First-principles data

LaRuGa3 [I4mm] | GGA-PBEsol | density of states N(E) averaged over approximately EF ± 0.2 eV: 0.608 states/eV per atom
AgAu2CuIn2 [P3m1] | GGA-PBEsol | density of states N(E) averaged over approximately EF ± 0.2 eV: 0.258 states/eV per atom